Computed values

V2MoB2 (P4/mbm, no. 127)
functional: r²SCAN
plasma energy: 3.83 eV
root-mean-square Fermi velocity: 4.11 ×10⁵ m/s
ρ0 × λ: 14.5 ×10⁻¹⁶ Ω m²
min. plasma freq.: 3.55 eV
plasma frequency along the direction where it is highest: 4.34 eV
best-axis ρλ: 10.9 ×10⁻¹⁶ Ω m²

SrZr4Se8 (R-3m, no. 166)
functional: r2SCAN+rVV10
bulk modulus B0: 39 GPa

Ta2NbIr3 (Imma, no. 74)
functional: r²SCAN
mean Bader basin volume V_Bader of Ta: 12.4 Å^3
mean Bader basin volume V_Bader of Nb: 13.1 Å^3
mean Bader basin volume V_Bader of Ir: 19.2 Å^3

Th6Sb3AsP2 (C2/m)
functional: r2SCAN+rVV10
average interband ε₂ between 800 and 2500 nm: 25